Calculated properties

At the level of a mean-field microkinetic model on optB88-vdW//rev-vdW-DF2 (worse than guessing on published processes), the MoOCl4 → SiCl4 → H2 thermal ALD cycle for MoSi2 on Si-terminated hex-MoSi2(10-11) (doses: 10 Pa for 2 s then 100 Pa for 10 s then 100 Pa for 10 s, with 5 s purges) (remark: this model missed its lab check; some by-products' volatility is assumed; saturation is unsure, as dense layers rebuild the surface; etching; that may be false, as this functional puts deposition too far uphill) shows a net Mo growth per cycle (300 °C) of -1.3 atoms/nm² and a net Si growth per cycle (300 °C) of -2.6 atoms/nm².